HSE06 hybrid DFT predicts that Mo2Ti3HfC4N2 (C2) (remark: doubtful: the cell and its end members may not have kept one structure) has an enthalpy of mixing ΔH_mix from the Imm2 end members Hf2MoC2N and Ti2MoC2N of 8.957 meV atom⁻¹.